Computed values

We ran HSE06 on interstitial H near the interface of SiO2 on Si(111) (0.8 Å into the Si from interface 1, bonded to 2 Si at charge +1, bonded to 1 Si at charge -1) (remark: one site in one model; a metastable level; this method missed its lab check) and found that its transition level above valence band of Si (+1/0) is 1.06 eV, its transition level below conduction band of Si (+1/0) is 0.07 eV, its transition level above valence band of amorphous SiO2 (+1/0) is 4.56 eV and its transition level below conduction band of amorphous SiO2 (+1/0) is 2.92 eV.
When S on O's site next to S on O's site in monoclinic HfO2 in P21/c (charge +1, spin 1/2, on the O site with 3 Hf at a mean 2.08 Å and the O site with 3 Hf at a mean 2.08 Å, about C1 symmetry, nucleus: O with 4 Hf at 2.14 to 2.26 Å, 2.97 Å from the atom with the most spin) is calculated with r²SCAN on HSE06 geometries (remark: this charge is never the stable one; in a test radical the isotropic part was over 25% off the all-electron value), the isotropic ¹⁷O hyperfine coupling a is -10.3 MHz and the axial ¹⁷O hyperfine coupling b (A∥ = a + 2b) is -2.65 MHz.
When NH3-mediated Si–N bond hydrolysis in Si(CH3)2(NH2)–NHSiH3 (SiCN cluster model) in water (3 additional explicit water molecules, 1 M etchant, associative mechanism) is calculated with PBE0-D3(BJ)/SMD//B3LYP-D4 (remark: this method missed its lab check; ωB97M-V's Si-N barriers are far below those from measured etch rates), the Gibbs energy barrier at 25 °C (largest rise from the reactants or any minimum reached first) is 84.6 kJ/mol and the log10 of the Eyring rate per bond in s⁻¹ (25 °C, 1 mol/L of etchant) is -2.0.
We ran BEEF-vdW on rev-vdW-DF2 geometries on an ordered monolayer of the thiol C4H10S (R-SH → RS* + ½ H2, R = butyl) on bare Ti(0001) (5.39 molecules per nm², 2 per cell) (remark: this kind of calculation missed its lab check; r2SCAN+rVV10's magnetism here may be an artefact; such changes were mostly too negative; without spin, though the layer may be magnetic) and found that its change in work function on coating is -1.99 eV.
When an O atom (neighbours In at 2.05 Å (which has 6 O), In at 2.09 Å (5 O), In at 2.13 Å (6 O), In at 2.45 Å (6 O)) in amorphous InZnO_x (In/Zn = 2/1) (defect-free quenched configuration #3, spectral broadening 1 eV, measured ZnO peak used as the energy calibration standard) is calculated with r²SCAN with half a core hole (remark: such values missed their lab check; a learned potential made the glass), the onset of the O K-edge absorption (where the cross-section reaches 0.25 Mb) is 531.58 eV, the centroid of the O K-edge absorption (over 528 to 548 eV) is 538.69 eV, the peak energy of the O K-edge absorption (1st of 4 peaks) is 533.6 eV, the peak energy of the O K-edge absorption (2nd of 4 peaks) is 537.0 eV, the peak energy of the O K-edge absorption (3rd of 4 peaks) is 539.2 eV and the peak energy of the O K-edge absorption (4th of 4 peaks) is 543.7 eV.
When a Zn atom (bonded to 4 O; 3.67 Å from the defect) at an O vacancy holding one H (charge +1; as H on metal; the missing O was bonded to 2 In and 1 Ga; nearest metals Ga at 2.0 Å, In at 2.3 Å, In at 2.7 Å, Zn at 3.7 Å and Ga at 3.8 Å) in amorphous In-Ga-Zn oxide (In:Ga:Zn = 10:1:1) is calculated with r2SCAN (remark: not checked against measurements; a learned potential made the glass; without the cell's charged background, about 0.2 eV higher per unit of positive charge; with the core hole its sign may differ), the initial-state Zn 1s binding-energy shift (relative to its element's mean in the defect-free film) is 0.28 eV and the initial-state Zn 1s binding-energy shift (relative to the same atom without the defect) is -0.06 eV.
When a surface Ga atom (bonded to 3 As, and to O of the adsorbate; 0.5 Å below the adsorbate-free surface's top heavy atom) beside intact adsorbed H2O2 on bare (110) face of GaAs (adsorbate coverage of 0.74 per nm²) is calculated with HSE06 ΔSCF on r²SCAN+rVV10 geometries (remark: its lab check passed, but had no case like this; its calibration, in a metal, may not carry over; at best metastable, as a reacted form is lower), the core-level Ga 2p3/2 binding energy (from the vacuum level of the adsorbate-free surface, calibrated to one measured line) is 1122.06 eV.
When the oxygen vacancy near the interface between Al2O3 and In-terminated InAs(001) (1.8 Å into the amorphous Al2O3 from interface 2, the lower cation-terminated (001) face of InAs against Al2O3, at a site bonded to 3 Al) is calculated with HSE06 (remark: one site in one model; one charge is only metastable; the defect moves or rebonds away from this site; not converged with the cell's size; a lower structure may be missing; this method missed its lab check), the transition level above valence band of InAs (+2/0) is 2.59 eV, the transition level below conduction band of InAs (+2/0) is -2.34 eV, the transition level above valence band of amorphous Al2O3 (+2/0) is 4.50 eV and the transition level below conduction band of amorphous Al2O3 (+2/0) is 0.94 eV.
We ran LC-ωPBE-D3(BJ)/SMD//B3LYP-D4 on the aqueous cleavage of the Ga-N bond of GaCl2(H2O)-NH2 (a cluster model of GaN) by HCl (3 further explicit waters, etchant at 1 mol/L, its parts already together, a path on which the metal first binds the new group) (remark: this method missed its lab check; the metal has fewer neighbors than in many solids, so may react far more easily than its film; the metal may hold too few waters; ωB97M-V's barriers on metals are below measured ones) and found that its Gibbs energy barrier at 25 °C (largest rise from the reactants or any minimum reached first) is 47.2 kJ/mol and its log10 of the Eyring rate per bond in s⁻¹ (25 °C, 1 mol/L of preassociated etchant) is 4.5.
We ran r2SCAN on Zn diffusion along the coincidence interface of Cu(111) with bcc Ta(110) (near-coincidence match 14:10, rotated through 10.2°, Ta layer strained in plane by 3.1% and -2.7%) (remark: this method missed its lab check; an idealized interface) and found that its activation energy including any defect formation (along [-101]) is 1.66 eV, its activation energy including any defect formation (along [1-21]) is 1.66 eV, its activation energy in the easiest direction minus the bulk's is -0.24 eV and its activation energy in the easiest direction minus the bulk's, plus the segregation energy is -0.31 eV.
We ran PBEsol ΔSCF on r²SCAN+rVV10 geometries on a surface In atom (bonded to 3 P, and to O of the adsorbate; 0.3 Å below the adsorbate-free surface's top heavy atom) beside reacted RuO4 (split into O3Ru (on In and P) and O (on In and P)) on bare (110) face of InP (adsorbate coverage of 0.68 per nm²) (remark: its lab check passed, but had no case like this; its calibration, in a metal, may not carry over; other products may be lower) and found that its core-level In 3d5/2 binding energy (from the vacuum level of the adsorbate-free surface, calibrated to one measured line) is 449.02 eV.
We ran HSE06 ΔSCF on r²SCAN geometries on an O atom (neighbours Zn at 1.88 Å (which has 4 O), Zn at 1.95 Å (4 O), Zn at 1.99 Å (4 O), Zn at 2.02 Å (4 O); 2.68 Å from the defect) at an O vacancy with one H 2.3 Å away (charge -1; as H on metal; the missing O was bonded to 2 Ga and 1 Zn; the metals nearest to the vacant site are Ga at 1.6 Å, Ga at 1.8 Å, Zn at 2.5 Å, Zn at 2.9 Å and Zn at 3.3 Å) in amorphous Ga-Zn oxide (Ga:Zn = 1:5) (remark: not checked against measurements; a learned potential made the glass; metals trap two of the electrons, and in HSE06 such forms are almost never as stable as charge +1; without the cell's charged background, about 0.2 eV higher per unit of positive charge) and found that its core-level O 1s binding-energy shift (relative to its element's mean in the defect-free film) is -0.75 eV.
When an O atom (bonded to 4 Zn; 3.90 Å from the defect) at an O vacancy (charge 0; the missing O was bonded to 1 In and 3 Zn; nearest metals Zn at 1.6 Å, Zn at 2.1 Å, Zn at 2.3 Å, In at 2.6 Å and Zn at 3.3 Å) in amorphous InZnO_x (In/Zn = 1/5) is calculated with HSE06 on r²SCAN geometries (remark: such values missed their lab check; a learned potential made the glass), the quadrupole coupling C_Q of ¹⁷O is 1.29 MHz.
When Al(CH3)3 adsorbed on Ru(10-15) precovered with 1.8 acac per nm² (1.69 nm² cell, acac: acetylacetonate) is calculated with rev-vdW-DF2 (remark: this method missed its lab check on clean surfaces), the adsorption energy (negative if bound) is -2.69 eV.
We ran r²SCAN-D4/SMD//B3LYP-D4 on Si-Si bond cleavage in SiH(OSiH3)(SiH3)-SiH3 (a cluster model of the native oxide on silicon) by HF2⁻ in aqueous solution (3 additional explicit water molecules, 1 M etchant, associative mechanism) (remark: this method missed its lab check; the change with temperature is unreliable) and found that its log10 of the Eyring rate per bond in s⁻¹ (80 °C, 1 mol/L of etchant) is 1.1.
When perovskite CaTiO3:Ga,Ta (1 Ga_Ti + 1 Ta_Ti per 8 f.u.) (most stable configuration found, fully relaxed, P1 symmetry, pseudocubic a ≤ b ≤ c) is calculated with r²SCAN+rVV10 (remark: not checked against measurements), the lattice constant a is 3.813 Å, the lattice constant b is 3.824 Å, the lattice constant c is 3.826 Å, the volume per formula unit is 55.77 Å³, the mean bond angle at the anions that join octahedra is 153.7 degrees and the largest deviation of a cell angle from 90° is 1.0 degrees.